DFT results

Compound & Space group & Method & G-modulus [GPa] & Modulus of elasticity in tension [GPa] & Poisson's ratio & D$_{calc}$ [g cm⁻³] & Bulk modulus under hydrostatic loading [GPa] & Universal anisotropy index (5G_V/G$_{R}$ + K$_{V}$/K$_{R}$ − 6) \\
\hline
YMg$_{2}$Zn$_{4}$ & Immm, orthorhombic & DFT (r2SCAN) & 28.6 & 74.2 & 0.30 & 4.97 & 58.4 & 1.9 \\
SrAgZn & Imm2, orthorhombic & DFT (r2SCAN) & 16.8 & 44.3 & 0.32 & 5.86 & 38.6 & 0.40 \\
Mn$_{24}$Al$_{5}$ & I$\bar{4}$3m, cubic & DFT (r2SCAN) & 61.1 & 144 & 0.18 & 6.15 & 74.4 & 0.26 \\
Tl2BaO2 & R-3m & r2SCAN+rVV10 & 15.2 & 40.3 & 0.32 & 8.63 & 35.8 & 0.80 \\
Ca$_{3}$Zn$_{2}$Ga$_{3}$ & Cmcm, orthorhombic & DFT (r2SCAN) & 32.6 & 80.5 & 0.24 & 4.33 & 50.6 & 0.14 \\
TiMn$_{2}$Ga$_{3}$ & Cmmm, orthorhombic & DFT (r2SCAN) & 68.0 & 166 & 0.22 & 6.90 & 100 & 0.33 \\
SnSbBS4 & P21 & r2SCAN+rVV10 & 12.7 & 31.7 & 0.25 & 3.85 & 18.9 & 4.4 \\
SrMn(CO$_{3}$)$_{2}$ & R$\bar{3}$, rhombohedral & r2SCAN+U & 30.3 & 81.4 & 0.34 & 3.59 & 81.3 & 2.5 \\
VGaAsO & P4/nmm, tetragonal & DFT (r2SCAN) & 26.4 & 70.8 & 0.34 & 4.93 & 64.6 & 2.9 \\
Mn$_{2}$FeCo$_{2}$IrAl$_{2}$ & P$\bar{4}$m2, tetragonal & DFT (r2SCAN) & 104 & 257 & 0.24 & 8.86 & 162 & 0.99 \\
Y$_{3}$ScS$_{6}$ & R$\bar{3}$, rhombohedral & DFT (r2SCAN) & 27.2 & 72.5 & 0.33 & 3.41 & 72.4 & 0.26 \\
Li$_{2}$EuGeSe$_{4}$ & I$\bar{4}$2m, tetragonal & DFT (r2SCAN) & 21.4 & 54.0 & 0.26 & 4.85 & 37.2 & 0.25 \\